Simulation summary

compound, case, method, remark, "F 1s core ionization energy (relative to the vacuum level of the surface with no adsorbate, calibrated using one experimental peak) [eV]"
am-InGaZnO4 with a surface OH concentration of 6.9 per nm², "F atom (in F4Mo; bonded to Mo; accepting an H bond from O; one of 2 alike) of the adsorbed product of the step O-H* + O-MoF5* → (O)2MoF4* + HF (earlier: MoF6 binds at O-H and loses F as HF), coverage 0.86 per nm²", PBEsol ΔSCF on r2SCAN+rVV10 geometries, "its lab check passed, but had no case like this; one small patch, and a learned potential made the glass; the surface is metastable, as it has a lower form; the product may have lower forms; less sure, as electrons probably drifted into a level that the hole pulls down", 689.25